Calculated properties

compound & space group & system & theory & remark & result \\
\hline
hexagonal TiB$_2$ & P6/mmm & diffusion of interstitial Li & RPBE on r2SCAN geometries & not checked against measurements & migration barrier (within the (001) plane) 0.35 eV; migration barrier (in all three dimensions) 1.72 eV \\
amorphous In-Ga-Zn-O (In:Ga:Zn = 1:3:6) & - & Zn atom (bonded to 4 O; 3.84 Å from the defect) at an O vacancy (charge 0; the missing O was bonded to 1 In, 1 Ga and 2 Zn; nearest metals In at 1.6 Å, Ga at 1.9 Å, Zn at 2.1 Å, Zn at 2.1 Å and Zn at 3.5 Å) & LAK on r2SCAN geometries & such values missed their lab check; a learned potential made the glass & quadrupole coupling C_Q of ⁶⁷Zn 17.2 MHz \\
pristine In$_{0.5}$Ga$_{0.5}$As(110) surface & - & etch step (*As)2(*AsBr)GaBr → the surface without it + GaBr(g) (GaBr leaving; once the site has reacted with 1 Br2), 1.46 nm² surface cell & rev-vdW-DF2//r2SCAN+rVV10 & not checked against measurements; the alloy is an ordered stand-in & reaction energy (to the separated products) 2.20 eV \\
bare NiSi(010), in the setting Pnma, whose b is the shortest axis & - & surface Si atom (bonded to 4 Ni and Si, and to Ga of the adsorbate; 0.2 Å above the adsorbate-free surface's top heavy atom) beside intact adsorbed GaCl3, coverage 0.89 per nm² & RPBE ΔSCF on r2SCAN+rVV10 geometries & its lab check passed, but had no case like this; the thin slab distorts; the surface is metastable, as it has a lower form; partly dissociated, with a bond stretched by over 18%; at best metastable, as a reacted form is lower & core-level Si 2p3/2 binding energy (from the Fermi level, calibrated to one measured line) 99.27 eV; core-level Si 2p3/2 binding-energy shift (relative to the substrate's own line) -0.41 eV \\
amorphous In-Ga-Zn-O (In:Ga:Zn = 1:1:2) & - & O atom (bonded to 1 In, 1 Ga and 2 Zn; 3.57 Å from the defect) at an O vacancy (charge +2; the missing O was bonded to 2 In and 2 Zn; nearest metals Zn at 2.3 Å, In at 2.3 Å, In at 2.4 Å, Zn at 2.9 Å and Zn at 3.2 Å) & r²SCAN & such values missed their lab check; a learned potential made the glass; includes a lasting rearrangement of the glass & quadrupole coupling C_Q of ¹⁷O 4.15 MHz; field-gradient asymmetry η 0.62 \\
Ge(100)-(2×1), with one H on each dimer atom & - & etch step Br(g) → Br (on its neighbour Ge), with none of the surface's bonds parted (the first reaction of Br• near the Ge-Ge back bond of (*Ge)GeBr3; once the site has reacted with 2 HBr), 1.28 nm² cell & r2SCAN+rVV10 & its electronic state is in doubt; the etchant has already bound at the start; the saddle may be that of another motion & zero-point correction to the activation barrier (from the start of the path) -0.01 eV \\
Al(CH$_2$CHCH$_2$)(N(CH$_3$)$_2$)2 on the Al-terminated Ni$_2$Al$_3$(10-11) slab & - & - & detailed balance with unit sticking on r2SCAN+rVV10//rev-vdW-DF2 & the same calculation in rev-vdW-DF2 missed its lab check on binding energies & log10 of the desorption rate constant in s⁻¹ (200 °C) -17.1; log10 of the desorption rate constant in s⁻¹ (300 °C) -10.3; log10 of the desorption rate constant in s⁻¹ (400 °C) -5.5 \\
N vacancy with added H near the Al$_2$SiO$_5$/GaN(0001) interface & - & Al$_2$SiO$_5$/GaN interface 2, nitrogen-polar (000-1) orientation of the GaN, 0.8 Å into the GaN & TASK & one site in one model; a metastable level in HSE06; includes a wider rearrangement of the stack; its depth differs with its charge; the same calculation in HSE06 missed its lab check & transition level above valence band of GaN (+1/0) 1.35 eV \\
(100)-oriented silicon with 13.5 × 10¹⁴ fluorine atoms/cm² added to its bare p(2×2) asymmetric-dimer surface & - & one impact of a neutral 25 eV Cl atom, normal incidence at 0 K, aimed 0.1 Å off the highest Si, the path missing an F 0.8 Å above the top by 1.30 Å and a second F 0.6 Å above the top by 1.50 Å & RPBE on r2SCAN geometries & not checked against measurements; one trajectory, not a mean & lasting energy change (of the relaxed slab holding the Cl and whatever left it, at rest, over the untouched slab and the free projectile) 0.82 eV \\
wurtzite GaN & P6$_3$mc & defect pair of Mn on the Ga site and B on the Ga site, charge +2, Cs symmetry, local vibrational mode: the 3rd highest of 8 found about its light atoms, mostly of atoms other than the defect's B & PBEsol at r2SCAN's lattice & - & harmonic wavenumber 782 cm-1 \\
N on Si's site near the interface of SiO2 on Si(001) & - & 8.9 Å into the Si from interface 1, at a site bonded to 4 Si & HSE06 & one site in one model; this method missed its lab check & transition level above valence band of amorphous SiO2 (0/-1) 4.54 eV; transition level below conduction band of amorphous SiO2 (0/-1) 2.93 eV \\
(100) face of ZnCl$_2$ in the δ phase & - & reaction Zn* + 2 Cl* + Htfac(g) → Zn vacancy + ZnCl(tfac)(g) + HCl(g) (tfac = trifluoroacetylacetonate) at a top Zn atom (originally bonded to 4 Cl), 1.82 nm² surface cell & RPBE//r2SCAN+rVV10 & r2SCAN+rVV10 missed its lab check on which materials etch & overall reaction energy per atom removed 1.54 eV \\
interstitial O near the interface of amorphous ZrO2 on amorphous Al2O3 & - & 4.9 Å into the amorphous Al2O3 from interface 1, bonded to 2 Al + 1 O at charge +2, bonded to 4 Al at charge -2, Fermi level at the VBM of amorphous ZrO2, against O2 molecules & HISS & one site in one model; includes a wider rearrangement of the stack; not checked against measurements & formation energy (charge -2) 5.99 eV \\
ordered Hf$_{0.5}$Zr$_{0.5}$O$_2$ & Pc & defect pair of an O self-interstitial and W on the Hf site, polar orthorhombic phase, Hf and Zr in alternate (001) planes, charge +1, spin 1/2, about C1 symmetry, nucleus: O with 2 Zr at 2.02 to 2.16 Å and 1 Hf at 2.09 Å, 2.48 Å from the atom with the most spin & HSE06 & this charge is never the stable one & isotropic ¹⁷O hyperfine coupling a -4.85 MHz; axial ¹⁷O hyperfine coupling b (A∥ = a + 2b) -4.27 MHz; quadrupole coupling eQVzz/h of ¹⁷O 2.21 MHz; field-gradient asymmetry η 0.43; net spin on the atom (in its Voronoi cell) 0.022 electrons; net s spin on the atom (in its PAW sphere) 0.001 electrons \\
clean rutile SnO$_2$ (110) surface & - & ordered monolayer of the thiol C10H5F17S (R-SH → RS* + H*, R = 1H,1H,2H,2H-perfluorodecyl, H* on a surface anion), areal density 2.33 nm⁻², 1-molecule supercell & rev-vdW-DF2 & not checked against measurements; sensitive to the slab's thickness & reaction energy per molecule (from the uncoated surface and the gas, negative if favourable) -2.56 eV; reaction energy per area (from the uncoated surface and the gas, negative if favourable) -6.0 eV/nm² \\
AlH3(N(CH3)3) adsorbed on Al-terminated Al3Ti(110) precovered with 15.0 F per nm² & - & surface cell area 1.4 nm² & rev-vdW-DF2 & the surface itself rearranges; the layer rearranges into a lower form than its reference; an adsorbed state may be short-lived; it may split as it lands; may include a further rebuilding of the surface & shortest bond from adsorbate H to surface Al 1.70 Å; Al-N bond length within the adsorbate 2.01 Å; C-N bond length within the adsorbate 1.49 Å; longest Al-H bond length within the adsorbate 1.69 Å \\
zincblende Si$_{0.5}$Ge$_{0.5}$ & - & Ni on the Si site, an ordered alloy, charge -1, spin 1/2, about Cs symmetry, nucleus: Si with 4 Ge at 2.40 to 2.43 Å, 3.96 Å from the atom with the most spin, mean of 2 alike & HSE06 & not the lowest state that a search found; not HSE06's ground state & net spin on the atom (in its Voronoi cell) -0.009 electrons; net s spin on the atom (in its PAW sphere) -0.001 electrons; net p spin on the atom (in its PAW sphere) -0.006 electrons \\
gas-phase ligand-exchange intermediate (reactants WH$_2$Cl$_4$ + BH$_3$, products WH$_3$Cl$_3$ + BH$_2$Cl) & - & S = 0, new bonds formed and old bonds not yet broken & r2SCAN-D4//ωB97X-D3(BJ) & not checked against measurements & enthalpy at 298 K relative to the separated reactants -123.1 kJ/mol \\
Ga$_2$O$_3$ with an amorphous structure & - & O atom (bonded to 2 Ga; 2.70 Å from the defect) at an O vacancy (charge 0; the missing O was bonded to 3 Ga; nearest metals Ga at 1.6 Å, Ga at 1.6 Å, Ga at 2.7 Å, Ga at 3.1 Å and Ga at 3.6 Å) & HSE06 on r2SCAN geometries & such values missed their lab check; a learned potential made the glass & quadrupole coupling C_Q of ¹⁷O -5.69 MHz \\
SiH(CH$_2$CH$_3$)$_2$(CH$_3$) + Zn(C$_2$H$_5$)$_2$ → SiH(CH$_2$CH$_3$)$_3$ + Zn(C$_2$H$_5$)(CH$_3$) TS (ligand exchange, gas phase) & - & on the S = 0 spin surface & ωB97X-D3(BJ) & - & Si-C distance (breaking bond) 2.15 Å; Si-C Mayer bond order (breaking bond) 0.64; Zn-C distance (breaking bond) 2.13 Å; Zn-C Mayer bond order (breaking bond) 0.51; Si-C distance (forming bond) 2.20 Å; Si-C Mayer bond order (forming bond) 0.58 \\
bare Cu(100) & - & ordered monolayer of the carboxylic acid C12H25NO2 (R-COOH → RCOO* + ½ H2, R = 11-aminoundecyl), 4.51 molecules per nm², 2 per cell & optB88-vdW on rev-vdW-DF2 geometries & not checked against measurements & reaction energy per molecule (from the uncoated surface and the gas, negative if favourable) -2.38 eV \\
adsorbate-free W(110) & - & band of the rock of CH3 bonded to Si (mixed with the rock of CH3 bonded to Si and W; the higher in wavenumber of 2 such; one mode per cell) at the reacting site after the step SiMe3(NMe2) → SiMe3* + NMe2*, cell area 1.1 nm² & GGA-PBEsol & not checked against measurements; the product may have lower forms & infrared intensity (per cell, field normal to the surface) 0.0 km/mol \\
wurtzite BeO & - & diffusion of O-site F via O vacancies, path: the lowest for long-range travel within one plane, charge +1 & GGA-PBEsol & not checked against measurements & migration barrier 4.34 eV \\
gaseous C2F5COF & - & name: pentafluoropropionyl fluoride & G0W0@ωB97X-D3(BJ)//ωB97X-D3(BJ) & - & binding energy of occupied level 1 (counted from the highest, with levels of like energy grouped) 13.0 eV; binding energy of occupied level 2 (counted from the highest, with levels of like energy grouped) 14.7 eV; binding energy of occupied level 3 (counted from the highest, with levels of like energy grouped) 15.1 eV; binding energy of occupied level 4 (counted from the highest, with levels of like energy grouped) 16.2 eV; binding energy of occupied level 5 (counted from the highest, with levels of like energy grouped) 16.4 eV; binding energy of occupied level 6 (counted from the highest, with levels of like energy grouped) 16.9 eV \\
reaction 2 Ni(EtCp)2(g) + SiH3Cl(g) → Ni2Si(s) + 4 cyclo[C(CHCH3)CHCHCHCH](g) + 3 H2(g) + HCl(g) & - & - & ωB97M(2) with measured sublimation enthalpies and rev-vdW-DF2's formation energy of the solid & the same calculation in ωB97M-V missed its lab check & reaction enthalpy at 298 K 3.90 eV \\
4H-SiC & P6$_3$mc & Ca on the Si site, 4H polytype, charge 0, spin 1, on the quasi-cubic site of Si, about Cs symmetry, nucleus: Si with 4 C at 1.86 to 1.91 Å, 1.86 Å from the atom with the most spin, mean of 4 alike & PBEsol on HSE06 geometries & the isotropic part lacks core polarization & isotropic ²⁹Si hyperfine coupling a 8.50 MHz; axial ²⁹Si hyperfine coupling b (A∥ = a + 2b) 0.18 MHz \\
Ti3 cluster on Pt(111) & - & putative global minimum, unreacted with the surface & GGA-PBEsol & the same calculation in r2SCAN+rVV10 missed its lab check; includes a reaction with the surface; rests on an intact structure that is metastable against reacting with the surface & energy to detach one atom as an isolated adatom -2.64 eV \\
low-cristobalite SiO$_2$(101) (single-silanol coverage: 4.9 nm⁻²) & - & band of the Si-O stretch of O bonded to Ru and Si (mixed with the motion of the slab's own bonds; one mode per cell) at the reacting site after the step O-H* + Ru(EtCp)(dmpd) → O-Ru(dmpd)* + EtCpH (dmpd = 2,4-dimethylpentadienyl), cell area 1.6 nm² & GGA-PBEsol & not checked against measurements; the product may have lower forms; rough, from few k-points & infrared intensity (per cell, summed over both in-plane directions) 300 km/mol \\
reaction of the F⁻ anion with the silicon nitride model compound Si(OH)$_3$-NHSiH$_3$ to break the Si–N bond under aqueous conditions & - & extra explicit waters: 6, etchant: 1 M, mechanism: associative & ωB97M-V/SMD//B3LYP-D4 & this method missed its lab check; in ωB97M-V/SMD it lies below a neighboring minimum, so is no barrier from that side & Gibbs energy of the third transition state relative to the separated reactants (H transfer, 25 °C) 37.5 kJ/mol; Gibbs energy of the fourth transition state relative to the separated reactants (Si-N breaks, 25 °C) 25.3 kJ/mol \\
N-terminated ε-TaN(10-11) with Cu in place of one N atom 4.8 Å below the surface & - & - & rev-vdW-DF2 & this method missed its lab check on pure metals & substitution energy (Cu taken from solid Cu, N returned to gaseous NH3 minus 3/2 H2) 6.69 eV \\
acid dissociation [Bi(C$_2$HO$_4$)(H$_2$O)$_6$]²⁺ ⇌ [Bi(C$_2$O$_4$)(H$_2$O)$_6$]⁺ + H⁺ in water & - & ligand, in any protonation state: oxalate & r2SCAN-D4/SMD//B3LYP-D4 with 12 explicit outer waters & the same calculation in ωB97M-V/SMD missed its lab check; the method's mean absolute error on like measurements is 2.6 log units & pKa at 25 °C -4.2 \\
three-step thermal ALD of NiAl with NiCl$_2$, Al(CH$_3$)$_2$Cl and H$_2$ pulses, in that order, on Al-terminated NiAl(100) & - & doses: 10 Pa for 2 s then 100 Pa for 10 s then 100 Pa for 10 s, with 5 s purges & a mean-field microkinetic model on r2SCAN+rVV10//rev-vdW-DF2 (worse than guessing on published processes) & this model missed its lab check; growth may be false or begin too cold, as the functionals may put it too far downhill; growth from the precursor alone may be false; saturation is unsure, as dense layers rebuild the surface; unlimited, CVD-like growth from an endless supply of gas, off the film's composition, with solid C favoured; the amount may depend on the film's assumed reach; the co-reactant alone keeps depositing its own metal & net Al growth per cycle (400 °C) 110 atoms/nm²; net Ni growth per cycle (400 °C) 35 atoms/nm² \\